Calculated properties

PW6B95-D3(BJ)//ωB97X-D3(BJ) run on the reactant complex of the gas-phase protolysis Pt(MeCp)(CH3)2Cl + HCl → Pt(MeCp)(CH3)Cl2 + CH4, singlet (remark: not checked against measurements; a run didn't converge) finished: enthalpy at 298 K relative to the separated reactants = -34.2 kJ/mol
optB88-vdW//rev-vdW-DF2 run on the reaction CH3CH2CCH* → CH3CH2CC* + H* on Co/Si-terminated CoSi2(110) (remark: the same calculation in rev-vdW-DF2 missed its lab check) finished: activation barrier from the adsorbed reactant = 1.82 eV, energy of the transition state relative to the gas-phase reactant = -0.74 eV
PBEsol ΔSCF on r²SCAN geometries run on monoclinic ZrO2, F–Si defect pair (FO–SiZr), charge -1, on the O site with 4 Zr at 2.15 to 2.27 Å, atom: F with 3 Zr at 2.19 to 2.29 Å, 3 O at 2.44 to 2.59 Å and 1 Si at 2.71 Å, part of the defect (remark: such values missed their lab check, which had only other elements) finished: core-level F 1s binding-energy shift (relative to F on O's site at charge +1) = -0.76 eV
RPBE//rev-vdW-DF2 run on SiHCl3* dissociation to SiHCl2* + Cl* on the (112) face of Si-terminated tetragonal MoSi2 carrying 2.4 (CH3)3CN per nm², 1.65 nm² cell (remark: the barrier may be too low, as DFT didn't follow the whole path; the reactant is unbound in this method, so this means little) finished: activation barrier from the adsorbed reactant = 2.48 eV
r²SCAN+rVV10 run on p(2×2)-O/Ir(111) (0.25 ML, fcc hollow), Ir atom (bonded to 9 C) of intact adsorbed (1,5-cyclooctadiene)(ethylcyclopentadienyl)iridium, coverage 0.98 per nm² finished: shortest bond length Ir-C = 2.11 Å, longest bond length Ir-C = 2.37 Å, height above the adsorbate-free surface's top heavy atom = 2.9 Å
RPBE on rescaled rev-vdW-DF2 geometries run on S in place of one N atom in the top plane of the TiN(100) surface, S relaxes off the site (remark: the same calculation in rev-vdW-DF2 missed its lab check on pure metals) finished: substitution energy (S taken from gaseous H2S minus H2, N returned to gaseous NH3 minus 3/2 H2) = -1.20 eV, segregation energy (from the like site 4.3 Å deep, negative if this site is favored) = -3.65 eV
r²SCAN+rVV10 run on uncovered (110) face of molybdenum, band of the antisymmetric C-H stretch of CH2 bonded to C and three Mo (one mode per cell) at the reacting site before the step Et* + H* → C2H6 (earlier: C2H6 dissociates at a bond to H), 1.1 nm² cell (remark: such values missed their lab check in r2SCAN+rVV10) finished: harmonic wavenumber = 2687 cm-1, harmonic wavenumber with D in place of H = 1987 cm-1
PBEsol ΔSCF on r²SCAN geometries run on cubic Sc2O3, Zr–Zr defect pair (ZrSc–ZrSc), charge 0, on the Sc site with 6 O at 2.08 to 2.16 Å, atom: Zr with 6 O at 2.07 to 2.31 Å, part of the defect (remark: such values missed their lab check, which had only other elements) finished: core-level Zr 3d binding-energy shift (relative to Zr on Sc's site at charge +1) = -1.32 eV
RPBE ΔSCF on r²SCAN+rVV10 geometries run on uncovered (0001) face of cobalt, Cl atom (in AlCl2; bonded to Al) of the adsorbed product of the step AlCl3 → AlCl2* + Cl*, coverage 1.19 per nm² (remark: its lab check passed, but had no case like this; the product may have lower forms) finished: core-level Cl 2p3/2 binding energy (from the Fermi level, calibrated to one measured line) = 198.94 eV
r²SCAN+rVV10 run on non-crystalline ZnSnO3, reaction Zn-O + HF → Zn-F + H-O of one molecule with one Zn-O bond, at one 2.09 Å bond picked as typical, with the attacked Zn bonded to 5 O, and the leaving O to 2 Sn and 1 Zn at angles of 97° and 122° to the bond (remark: a learned potential made the glass; other bonds change too; the molecule falls apart with no barrier; the attacked bond doesn't fully break; includes a lasting rearrangement of the glass) finished: zero-point correction to the reaction energy (from the free gas and the empty glass) = 0.12 eV
r²SCAN+rVV10 run on polar orthorhombic (Pca21) Hf0.5Zr0.5O2 with Sr on 3.12% of the cation sites and compensating vacancies on 1.56% of the O sites, (111) film at -2% biaxial strain, one quasi-random Zr16Hf15SrO63 cell, uniform polarization reversal with oxygen crossing the cation planes, through Pbcm (remark: not checked against measurements) finished: switching barrier = 130.3 meV per formula unit, energy of the reversed state relative to the start, with the dopants left in place = -0.8 meV per formula unit, spontaneous polarization (half the charge switched along c) = 63.2 μC/cm², spontaneous polarization (normal to the film) = 37.7 μC/cm²
DFT (PBEsol) run on Mo45Si30N25 (amorphous), melt-quenched (remark: a learned potential made the glass) finished: typical distance from N to the nearest N = 2.65 Å, typical distance from N to the nearest Si = 1.78 Å, typical distance from N to the nearest Mo = 2.04 Å, typical distance from Si to the nearest Si = 2.51 Å, typical distance from Si to the nearest Mo = 2.49 Å, typical distance from Mo to the nearest Mo = 2.71 Å
binary-encounter-Bethe (BEB) theory on G0W0 levels//ωB97X-D3(BJ) run on gaseous Ga(OSiH3), name: (siloxo)gallium (remark: not checked against measurements) finished: electron-impact ionization rate coefficient (Maxwellian electrons, kT = 2 eV) = 2.5e-16 m³/s, electron-impact ionization rate coefficient (Maxwellian electrons, kT = 3 eV) = 2.1e-15 m³/s, electron-impact ionization rate coefficient (Maxwellian electrons, kT = 5 eV) = 1.3e-14 m³/s, electron-impact ionization rate coefficient (Maxwellian electrons, kT = 10 eV) = 6.7e-14 m³/s
HSE06 on r²SCAN+rVV10 geometries run on HfS2 under HfSSe (S-Hf-Se from the bottom), AbC AcB-stacked bilayer, sites lettered from the bottom, anions in capitals, strained to a common lattice (remark: not checked against measurements) finished: computed band gap = 1.36 eV
ωB97M-V/SMD//B3LYP-D4 run on the second transition state in the aqueous cleavage of the Si-O bond of Si(OH)3-OH by water (helped by F⁻), 3 further explicit waters, etchant at 1 mol/L, associative path; at this point: 2 H transfers finished: Si-O Wiberg bond order (bond to the leaving group) = 0.49, intrinsic atomic orbital charge on the central Si = 1.87 e, intrinsic atomic orbital charge on the leaving O = -0.84 e
r²SCAN on r²SCAN+rVV10 geometries run on uncovered (111) face of copper, C atom (in C4CoO4; bonded to O and Co, and to Cu of the surface; one of 6 alike) of reacted Co2(CO)8 (split into 2 × C4CoO4 (on Cu)), coverage 1.14 per nm² (remark: other products may be lower) finished: Bader charge of C (ground state) = 0.84 e, Bader charge of C (with the core hole, counting its charge) = 0.16 e, adsorbate's gain of Bader electrons with the core hole (which overstates the charge transfer) = 0.97
PBE0-D3(BJ)/SMD//B3LYP-D4 run on aqueous SiF3-OSiH3 + OH⁻ reaction (Si–O cleavage, SiO2 cluster model), 6 further explicit waters, etchant at 1 mol/L, associative path (remark: this method missed its lab check) finished: Gibbs energy barrier at 25 °C (largest rise from the reactants or any minimum reached first) = 52.0 kJ/mol, log10 of the Eyring rate per bond in s⁻¹ (25 °C, 1 mol/L of etchant) = 3.7
RPBE on rescaled r²SCAN geometries run on Ta4N3 in I4/mmm, tetragonal, H in an interstitial position (H_{i}), under 1 bar of H2, if no compound forms (remark: not checked against measurements) finished: log10 of the solubility in H atoms per host atom (100 °C) = -4.2, log10 of the solubility in H atoms per host atom (400 °C) = -4.1, log10 of the solubility in H atoms per host atom (800 °C) = -3.9
TASK run on Ga on Hf's site near the interface of amorphous HfO2 on amorphous InGaZnO4, 2.0 Å into the amorphous HfO2 from interface 2, at a site bonded to 6 O (remark: one site in one model; the glass itself may hold the carrier; involves a charge at which the stack's own anions bond to each other; not converged with the cell's size; the same calculation in HSE06 missed its lab check) finished: transition level above valence band of amorphous InGaZnO4 (+1/-1) = 0.38 eV
harmonic transition-state theory on r²SCAN+rVV10//rev-vdW-DF2 run on the reaction CH3CH2OH* → CH2CH2OH* + H* on Rh(111) precovered with 1.3 hfac per nm², 1.57 nm² cell, hfac: hexafluoroacetylacetonate (remark: the same calculation in rev-vdW-DF2 missed its lab check on clean surfaces' barriers; any barrier to entering the layer is left out; the slab's lower magnetic state isn't used) finished: log10 of the reaction probability per collision from the gas (300 °C, if the layer doesn't block it) = 0.0
HSE06 on r²SCAN geometries run on a-In-Zn-O (cation ratio In:Zn = 1:1), O atom (bonded to 2 In and 2 Zn; 2.82 Å from the defect) at an O vacancy holding one H (charge +1; as H on metal; the missing O was bonded to 3 In and 1 Zn; nearest metals Zn at 1.8 Å, In at 2.2 Å, In at 2.3 Å, In at 2.8 Å and In at 2.9 Å) (remark: such values missed their lab check; a learned potential made the glass) finished: quadrupole coupling C_Q of ¹⁷O = 1.75 MHz
r²SCAN+rVV10 run on SiMe3Cl adsorbed on Ge(111), with one Cl on each top Ge atom, coverage 0.80 per nm², intact finished: shortest nonbonded distance from adsorbate H to surface Cl = 2.91 Å
HSE06 ΔSCF on r²SCAN+rVV10 geometries run on clean (001) face of HfO2 in the monoclinic phase, Cl atom (bonded to Hf of the surface) of reacted Cl2 (split into Cl (on Hf) and Cl (on O)), coverage 0.95 per nm² (remark: not checked against measurements; the surface is metastable, as it has a lower form; other products may be lower) finished: core-level Cl 2p3/2 binding-energy shift (relative to Cl bonded to Cl in gaseous Cl2) = -3.82 eV
DFT (PBEsol) run on polar orthorhombic HfO2 (space group Pca2_1) with 12.5% of the cations replaced by Gd and 6.25% of the anions replaced by F, stress-free, one quasi-random Hf28Gd4O60F4 cell, uniform polarization reversal with oxygen crossing the cation planes, through Pbcm (remark: not checked against measurements) finished: switching barrier = 152.4 meV per formula unit, energy of the reversed state relative to the start, with the dopants left in place = 11.5 meV per formula unit, spontaneous polarization (half the charge switched along c) = 63.4 μC/cm²